Calculated properties

PBEsol run on strontium gallium titanium oxide (SrGa2TiO6) (No. 123) finished: volume = 11 Å³/atom
PBE run on Zr-Ti-Zn-Sn compound ZrTi2Zn2Sn2 (No. 69), -3% (010) biaxial strain (remark: doubtful: the average over energy may be far from the value at the Fermi level itself, and can even change the other way) finished: density of states within about 0.2 eV of the Fermi level = 0.707 states/eV per atom
MACE-MPA-0 (machine-learned potential) run on P3 Sb2 Tl1 (No. 187) (remark: without LO-TO splitting) finished: highest zone-center phonon frequency = 289 cm-1
PBE run on indium scandium selenide (InScSe3) (No. 194) (remark: doubtful: the gap is so narrow that the bands may be crossed or inverted) finished: calculated smallest direct gap = 0.089 eV
MACE-MPA-0 (machine-learned potential) run on Mn2TiSnO6 (R3) (remark: without LO-TO splitting) finished: highest zone-center phonon frequency = 679 cm-1
PBEsol run on zirconium niobium nitride (ZrNb7N8) (No. 47) finished: volume = 11 Å³/atom
PBE+U run on manganese nickel fluoride (Mn2NiF6) (No. 136) finished: formation energy = -2.8 eV/atom
r2SCAN run on anatase HfO2 (remark: doubtful: it includes the strain energy of another functional's geometry) finished: formation energy = -3.8 eV/atom; vs observed: HfO2 (phase not stated): formation enthalpy = -1140 kJ/mol (298 K)
PBEsol run on calcium copper phosphide (CaCu2P2) (No. 139) finished: volume = 15 Å³/atom
r2SCAN run on zinc vanadium niobium oxide (Zn2V2Nb2O9) (No. 165) finished: net magnetic moment = 0.0 μB/atom
r2SCAN run on copper cadmium gallium sulfide (CuCd2GaS4) (No. 121), -3.6% (100) biaxial strain (remark: without LO-TO splitting) finished: highest zone-center phonon frequency = 341 cm-1
PBE0 run on scandium indium sulfide (ScInS3) (No. 156) finished: calculated smallest direct gap = 3.269 eV